Calculated properties

formula  symmetry  functional  result
Sr3Ni2Al7  R-3m  DFT-r2SCAN  closest Ni–Al contact distance 2.45 Å; Al–Al nearest-neighbor distance 2.85 Å; closest Sr–Ni contact distance 3.30 Å; closest Sr–Al contact distance 3.35 Å
K2CaSnSe4  I-42m  r2SCAN+rVV10  closest Sn–Se contact distance 2.55 Å; closest Ca–Se contact distance 2.89 Å; closest K–Se contact distance 3.32 Å
La2RhPtIn4  Amm2  DFT-r2SCAN  closest La–Rh contact distance 2.79 Å; closest Pt–In contact distance 2.80 Å; closest Rh–In contact distance 2.82 Å; closest La–Pt contact distance 2.98 Å
Sc2Rh2GaAl3  Cm  DFT-r2SCAN  closest Rh–Al contact distance 2.49 Å; closest Rh–Ga contact distance 2.54 Å; closest Sc–Rh contact distance 2.64 Å
CaInSn  P63/mmc  DFT-r2SCAN  closest In–Sn contact distance 2.90 Å; closest Ca–In contact distance 3.16 Å; closest Ca–Sn contact distance 3.32 Å
Y6ZnGe2S14  P3  DFT-r2SCAN  closest Ge–S contact distance 2.19 Å; closest Zn–S contact distance 2.46 Å; closest Y–S contact distance 2.70 Å
MnPd4Zn3  Pmmm  DFT-r2SCAN  closest Pd–Zn contact distance 2.63 Å; closest Mn–Pd contact distance 2.66 Å
TmCoC2  Amm2  DFT-r2SCAN  C–C nearest-neighbor distance 1.38 Å; closest Co–C contact distance 1.91 Å; closest Tm–C contact distance 2.58 Å
Sc4CoZn  C2/c  DFT-r2SCAN  closest Sc–Co contact distance 2.47 Å; closest Sc–Zn contact distance 2.82 Å
LuPu2O4  Fd-3m  DFT-r2SCAN  closest Lu–O contact distance 2.11 Å; closest Pu–O contact distance 2.43 Å
C9H3Cl3N4O5  P21  r2SCAN+rVV10  closest C–H contact distance 1.08 Å; closest O–N contact distance 1.22 Å; closest C–N contact distance 1.29 Å; closest C–O contact distance 1.33 Å; C–C nearest-neighbor distance 1.38 Å; closest C–Cl contact distance 1.76 Å
Ba2GeSi3O10  P21  DFT-r2SCAN  closest Si–O contact distance 1.58 Å; closest Ge–O contact distance 1.69 Å; closest Ba–O contact distance 2.70 Å
Mn6AlGe  Pm-3  DFT-r2SCAN  Mn–Mn nearest-neighbor distance 2.34 Å; closest Mn–Ge contact distance 2.69 Å; closest Mn–Al contact distance 2.72 Å
Sc3Rh2PtGa3  P-62m  DFT-r2SCAN  closest Pt–Ga contact distance 2.59 Å; closest Rh–Ga contact distance 2.62 Å; closest Sc–Rh contact distance 2.78 Å
Sc3Cr2Mn7  C2  DFT-r2SCAN  closest Cr–Mn contact distance 2.49 Å; Mn–Mn nearest-neighbor distance 2.52 Å; closest Sc–Cr contact distance 2.93 Å; closest Sc–Mn contact distance 2.93 Å
Rb2NaAlCl6  Fm-3m  r2SCAN+rVV10  closest Al–Cl contact distance 2.33 Å; closest Na–Cl contact distance 2.68 Å; closest Rb–Cl contact distance 3.55 Å
Gd2GaSbO7  Imma  DFT-r2SCAN  closest Sb–O contact distance 1.97 Å; closest Ga–O contact distance 1.99 Å; closest Gd–O contact distance 2.21 Å
KNaTeCl6  P312  r2SCAN+rVV10  closest Te–Cl contact distance 2.56 Å; closest Na–Cl contact distance 2.76 Å; closest K–Cl contact distance 3.09 Å
CsZn2TlSb2  P-3m1  r2SCAN+rVV10  closest Zn–Sb contact distance 2.61 Å; closest Zn–Tl contact distance 3.50 Å; closest Cs–Sb contact distance 3.95 Å
RbNaSiF6  P312  DFT-r2SCAN  closest Si–F contact distance 1.70 Å; closest Na–F contact distance 2.28 Å; closest Rb–F contact distance 2.81 Å
Ba2AuSb  P4/mmm  r2SCAN+rVV10  closest Ba–Au contact distance 3.55 Å; closest Ba–Sb contact distance 3.55 Å
Sr2YPd4Sn3  P-4m2  DFT-r2SCAN  closest Pd–Sn contact distance 2.64 Å; closest Y–Pd contact distance 2.83 Å; closest Sr–Pd contact distance 3.46 Å
BaAl2Si2O8  P-3m1  DFT-r2SCAN  closest Si–O contact distance 1.59 Å; closest Al–O contact distance 1.71 Å; closest Ba–O contact distance 3.10 Å
Hf5TaRh4  P4/mmm  DFT-r2SCAN  closest Hf–Rh contact distance 2.78 Å; closest Hf–Ta contact distance 2.94 Å